formula & system & method & remark & result \\
\hline
the reaction TaH3Cp2* → TaH2Cp2* + H* on Si-terminated TaSi2(10-12) & - & harmonic transition-state theory on rev-vdW-DF2 & this method missed its lab check on barriers; it probably has a faster way to split & log10 k$_f$(200 °C) in s⁻¹ 10.5; log10 k$_f$(300 °C) in s⁻¹ 10.9; log10 k$_f$(400 °C) in s⁻¹ 11.1; log10 of the site-normalized backward rate constant in s⁻¹ at unit coverages, 300 °C 2.8; log10 of the reactive sticking coefficient at 300 °C 0.0 \\
dissociation of adsorbed HCOOH into adsorbed HCOO and H on Ir(111) & - & harmonic transition-state theory on rev-vdW-DF2 & this method missed its lab check on barriers & log10 k$_f$(200 °C) in s⁻¹ 10.0; log10 k$_f$(300 °C) in s⁻¹ 10.5; log10 k$_f$(400 °C) in s⁻¹ 10.9; log10 of the site-normalized backward rate constant in s⁻¹ at unit coverages, 300 °C 5.1; log10 of the reactive sticking coefficient at 300 °C -0.3 \\
the reaction SiHI2* → SiI2* + H* on Mo(111) & - & harmonic transition-state theory on RPBE//rev-vdW-DF2 & the path may rise further; only an estimate, as no saddle converged; further bonds break past the saddle & log10 k$_f$(200 °C) in s⁻¹ 12.1; log10 k$_f$(300 °C) in s⁻¹ 12.1; log10 k$_f$(400 °C) in s⁻¹ 12.1; log10 of the site-normalized backward rate constant in s⁻¹ at unit coverages, 300 °C 8.1 \\
the reaction CH3OH* + F* → CH3O* + HF* on Ru(0001) & - & harmonic transition-state theory on r2SCAN+rVV10//rev-vdW-DF2 & the same calculation in rev-vdW-DF2 missed its lab check on barriers; a lower minimum lies just before the saddle & lg(k$_f$/s⁻¹) at 200 °C, site-normalised, unit coverages 10.8; lg(k$_f$/s⁻¹) at 300 °C, site-normalised, unit coverages 11.2; lg(k$_f$/s⁻¹) at 400 °C, site-normalised, unit coverages 11.5 \\
surface reaction Ti(NH)Cl$_2$* + H* ⟶ Ti(NH)Cl* + HCl* on the N/Ti-terminated TiN(100) slab & - & harmonic transition-state theory on rev-vdW-DF2 & this method missed its lab check on barriers; the path may rise further; a much lower path may exist; only an estimate, as no saddle converged; a reactant or product has no intact minimum & lg(k$_f$/s⁻¹) at 200 °C, site-normalised, unit coverages -15.8; lg(k$_f$/s⁻¹) at 300 °C, site-normalised, unit coverages -11.0; lg(k$_f$/s⁻¹) at 400 °C, site-normalised, unit coverages -7.6 \\
elementary step *Co(tmeda)Cl$_2$ + *Al(C$_2$H$_5$)$_3$ → *Co(tmeda)Cl + *Al(C$_2$H$_5$)$_3$Cl on CoAl(110) (Al/Co-terminated) & tmeda: tetramethylethylenediamine & harmonic transition-state theory on optB88-vdW//rev-vdW-DF2 & the same calculation in rev-vdW-DF2 missed its lab check on barriers; only an estimate, as no saddle converged & lg(k$_f$/s⁻¹) at 200 °C, site-normalised, unit coverages -0.1; lg(k$_f$/s⁻¹) at 300 °C, site-normalised, unit coverages 1.8; lg(k$_f$/s⁻¹) at 400 °C, site-normalised, unit coverages 3.1; log10 of the site-normalized backward rate constant in s⁻¹ at unit coverages, 300 °C 0.3 \\
carbon-depositing step CH3CH2C(C)(O)CHCHC* → CH3CH2C(O)CHCHC* + C* on the (211) face of rhodium & - & harmonic transition-state theory on rev-vdW-DF2 & this method missed its lab check on barriers & log10 k$_f$(200 °C) in s⁻¹ 4.9; log10 k$_f$(300 °C) in s⁻¹ 6.4; log10 k$_f$(400 °C) in s⁻¹ 7.4; log10 of the site-normalized backward rate constant in s⁻¹ at unit coverages, 300 °C 1.4 \\
Ta(CH$_3$)$_4$Cl* + H* -> Ta(CH$_3$)$_3$Cl* + CH$_4$* step on the Al-terminated Al$_3$Ta(110) slab & - & harmonic transition-state theory on r2SCAN+rVV10//rev-vdW-DF2 & the same calculation in rev-vdW-DF2 missed its lab check on barriers; a lower path, on which other bonds change too, may exist; a lower minimum lies just before the saddle & lg(k$_f$/s⁻¹) at 200 °C, site-normalised, unit coverages 7.3; lg(k$_f$/s⁻¹) at 300 °C, site-normalised, unit coverages 8.4; lg(k$_f$/s⁻¹) at 400 °C, site-normalised, unit coverages 9.2 \\
HCN(ads) → CN(ads) + H(ads) on Al-terminated RuAl(100) & - & harmonic transition-state theory on RPBE//rev-vdW-DF2 & the saddle has no imaginary mode on a rigid slab & log10 k$_f$(200 °C) in s⁻¹ 4.9; log10 k$_f$(300 °C) in s⁻¹ 6.5; log10 k$_f$(400 °C) in s⁻¹ 7.7; log10 of the site-normalized backward rate constant in s⁻¹ at unit coverages, 300 °C 0.4; log10 of the reactive sticking coefficient at 300 °C -4.2 \\
reaction Mo((CH3)3CN)2(N(CH3)2)(NH3)* → Mo((CH3)3CN)2(NH3)* + N(CH3)2* on Mo/N-terminated β-Mo2N(001) & - & harmonic transition-state theory on r2SCAN+rVV10//rev-vdW-DF2 & the same calculation in rev-vdW-DF2 missed its lab check on barriers; the program warned about an electronic state; the barrier may be too low, as DFT didn't follow the whole path & log10 k$_f$(200 °C) in s⁻¹ 3.9; log10 k$_f$(300 °C) in s⁻¹ 5.7; log10 k$_f$(400 °C) in s⁻¹ 6.9; log10 of the site-normalized backward rate constant in s⁻¹ at unit coverages, 300 °C 4.2 \\
reaction MoI4* + SiCl3* → MoI3* + SiCl3I* on Si-terminated hexagonal MoSi2(10-11) & - & harmonic transition-state theory on optB88-vdW//rev-vdW-DF2 & the same calculation in rev-vdW-DF2 missed its lab check on barriers; the surface itself rearranges; close to its periodic image, so may depend on the cell's size; only an estimate, as no saddle converged; further bonds break past the saddle & lg(k$_f$/s⁻¹) at 200 °C, site-normalised, unit coverages 6.4; lg(k$_f$/s⁻¹) at 300 °C, site-normalised, unit coverages 7.5; lg(k$_f$/s⁻¹) at 400 °C, site-normalised, unit coverages 8.3; log10 of the site-normalized backward rate constant in s⁻¹ at unit coverages, 300 °C 10.5 \\
the reaction NH2CH2CH2N* → NHCH2CH2N* + H* on Al/Ni-terminated NiAl(110) & - & harmonic transition-state theory on optB88-vdW//rev-vdW-DF2 & the same calculation in rev-vdW-DF2 missed its lab check on barriers & log10 k$_f$(200 °C) in s⁻¹ 4.1; log10 k$_f$(300 °C) in s⁻¹ 5.7; log10 k$_f$(400 °C) in s⁻¹ 6.8; log10 of the site-normalized backward rate constant in s⁻¹ at unit coverages, 300 °C 5.1 \\
surface reaction NH$_2$* + O* ⟶ NH* + OH* on the Al/Rh-terminated RhAl(110) slab & - & harmonic transition-state theory on optB88-vdW//rev-vdW-DF2 & the same calculation in rev-vdW-DF2 missed its lab check on barriers & lg(k$_f$/s⁻¹) at 200 °C, site-normalised, unit coverages 1.2; lg(k$_f$/s⁻¹) at 300 °C, site-normalised, unit coverages 3.2; lg(k$_f$/s⁻¹) at 400 °C, site-normalised, unit coverages 4.6; log10 of the site-normalized backward rate constant in s⁻¹ at unit coverages, 300 °C 3.9 \\
Ir(CH$_2$CHCH$_2$)(CH$_2$CHCH)(ads) → Ir(CH$_2$CHCH$_2$)(ads) + CH$_2$CHCH(ads) on IrSi(011) with Si termination, axes b < a < c & - & harmonic transition-state theory on optB88-vdW//rev-vdW-DF2 & the same calculation in rev-vdW-DF2 missed its lab check on barriers; the barrier may be too low, as DFT didn't follow the whole path & log10 k$_f$(200 °C) in s⁻¹ 10.3; log10 k$_f$(300 °C) in s⁻¹ 11.0; log10 k$_f$(400 °C) in s⁻¹ 11.4; log10 of the site-normalized backward rate constant in s⁻¹ at unit coverages, 300 °C 6.0 \\
CH$_3$CH$_2$C(ads) → CH$_3$CHC(ads) + H(ads) on Si-terminated NiSi$_2$(111) & - & harmonic transition-state theory on RPBE//rev-vdW-DF2 & - & log10 k$_f$(200 °C) in s⁻¹ 5.2; log10 k$_f$(300 °C) in s⁻¹ 6.6; log10 k$_f$(400 °C) in s⁻¹ 7.6; log10 of the site-normalized backward rate constant in s⁻¹ at unit coverages, 300 °C 6.1 \\
the reaction CH3CHCH2N(CH3)CH3* → CH3CHCHN(CH3)CH3* + H* on Ni/Si-terminated NiSi(111) & - & harmonic transition-state theory on r2SCAN+rVV10//rev-vdW-DF2 & the same calculation in rev-vdW-DF2 missed its lab check on barriers; the barrier may be too low, as DFT didn't follow the whole path & log10 k$_f$(200 °C) in s⁻¹ 1.7; log10 k$_f$(300 °C) in s⁻¹ 4.0; log10 k$_f$(400 °C) in s⁻¹ 5.6; log10 of the site-normalized backward rate constant in s⁻¹ at unit coverages, 300 °C 1.2 \\